Calculated properties

compound  symmetry  system  theory  remark  net spin magnetisation per cell [μ_B]  maximum local spin moment [μ_B]
trigonal Ag1 Cl6 Cs1 Sn1  P312  neutral copper interstitial, simulation box of 27 atoms  r2SCAN  -  1  0.268
monoclinic As1 In6 P4 Sb1  C2  neutral vacant phosphorus site (site 4 of 4), simulation box of 36 atoms  PBEsol  doubtful  0.144  0.008
Bi1 Si1 Te3  -  neutral antisite tellurium on the bismuth sublattice in a sheet, simulation box of 30 atoms  r2SCAN  -  1  0.395
orthorhombic H2 O2 Sr1  Pnma  potassium replacing strontium, substituted fraction x = 1/8  r2SCAN  -  1  0.108